DFT results

Task: estimate the DD-r²SCAN + one-dimensional multiphonon theory with HSE06 coupling result for the F_C–V_C pair in 4H-SiC (both on k sites of C, spin moment 1 μB in charge state +2 and 0 μB in charge state +1, metastable in charge state +1) (remark: from an extrapolated curve; other routes probably dominate; such values missed their lab check badly, and real capture can be far faster).
Answer: direct multiphonon electron capture cross-section at room temperature, charge state +2 3.8e-21 cm²

Q: What does HSE06 + one-dimensional multiphonon theory give for interstitial Fe in monoclinic HfO2 in P21/c (net spin 3 μB at charge +1 and 2 μB at charge 0) (remark: a lower electronic state was found; the carrier changes its orbital on the way; a real capture probably passes through an excited state; one vibration describes it poorly; from an extrapolated curve; near or past the s-wave limit, so it only shows fast capture; such values missed their lab check badly, and real capture can be far faster)?
A: The direct multiphonon electron capture cross-section at room temperature, charge state +1 is 5.3e-14 cm², the direct multiphonon electron capture cross-section at 150 K, charge state +1 is 7.7e-14 cm², the direct multiphonon electron capture cross-section at 450 K, charge state +1 is 4e-14 cm², the nonradiative electron capture coefficient at room temperature, direct multiphonon emission, for a center initially in charge state +1 is 4.9e-07 cm³/s and the E_a of the electron capture cross section around 300 K, defect initially in charge state +1 is -0.02 eV.